Computed values

1. an N vacancy near the interface of pseudomorphic Al0.25Ga0.75N on GaN(0001), 3.5 Å into the Al0.25Ga0.75N from interface 1, the Ga face, (0001), of GaN against Al0.25Ga0.75N, total charge +2, reaction: H in the N vacancy → the vacancy + H on a nearby anion: HISS + transition-state theory with a kT/h prefactor (remark: one path at one site in one model; not checked against measurements) log10 of the zero-point-corrected forward rate per second (at 125 °C) -19.2, log10 of the zero-point-corrected forward rate per second (at 400 °C) -5.8, log10 of the zero-point-corrected reverse rate per second (at 125 °C) 2.3, log10 of the zero-point-corrected reverse rate per second (at 400 °C) 6.9
2. (0001)-oriented beta-Si3N4 with surface concentrations of 6.0 NH2/nm2 and 6.0 NH/nm2, reaction NH2* + H2O2 → OOH* + NH3 (surface group's replacement), 1.50 nm² cell: r2SCAN+rVV10 (remark: not checked against measurements) adsorption energy before reaction (negative if bound) -0.72 eV, reaction energy (from the separated reactants to the separated products) -0.44 eV, reaction energy (from the separated reactants to the separated products, at the best site found) -0.76 eV, reaction energy (from the separated reactants to the adsorbed products, before desorption) -0.76 eV, desorption energy of the gaseous product 0.32 eV
3. HfO2 (Pca21), Sr_Hf-H_i complex, charge 0, spin 1/2, about C1 symmetry, nucleus: Hf with 7 O at 2.02 to 2.24 Å, 3.1 Å from the atom with the most spin: HSE06 (remark: this charge is never the stable one; the electron may be partly the host's own; the isotropic part lacks core polarization) isotropic ¹⁷⁷Hf hyperfine coupling a -6.37 MHz, axial ¹⁷⁷Hf hyperfine coupling b (A∥ = a + 2b) -0.26 MHz
4. perovskite CaTiO3 with 2 Na for Ca and 2 Nb for Ti in 8 formula units, one quasi-random cell, stress-free, space group P1: HSE06 on r2SCAN+rVV10 geometries (remark: not checked against measurements) calculated band gap 3.94 eV